Simulation summary

* Mo(110), with half a layer of O in threefold hollows (2×1), surface Mo atom (bonded to O and 10 Mo, and to F of the adsorbate; 1.1 Å below the adsorbate-free surface's top heavy atom) beside intact adsorbed SiF4, coverage 0.89 per nm²: r2SCAN ΔSCF on r2SCAN+rVV10 geometries (remark: its lab check passed, but had no case like this; partly dissociated, with a bond stretched by over 18%; at best metastable, as a reacted form is lower) binding energy Eb of the molybdenum 3d5/2 level with respect to the Fermi energy after calibration to one experimental line 228.20 eV, Mo 3d5/2 binding energy shift relative to the substrate peak 0.31 eV, Mo 3d5/2 CLS in the initial-state approximation, relative to the substrate peak 0.46 eV, final-state contribution to the Mo 3d5/2 core-level shift relative to the substrate peak -0.15 eV